compound, case, functional, remark, Q_Bader of Si (ground state) [e], "Bader charge on core-ionised Si, counting the hole's positive charge [e]", "ΔN_Bader of the adsorbate (core-hole state minus ground state, overestimates charge transfer)"
hydroxylated α-Al2O3(1-102) surface with 4.1 terminal and 4.1 bridging OH groups per nm², "Si atom (in Cl3Si; bonded to 3 Cl, and to O of the surface) of reacted SiCl4 (split into Cl3Si (on O) and Cl (on Al)), coverage = 0.82/nm2", r²SCAN on r²SCAN+rVV10 geometries, other products may be lower, 2.99, 2.61, 0.26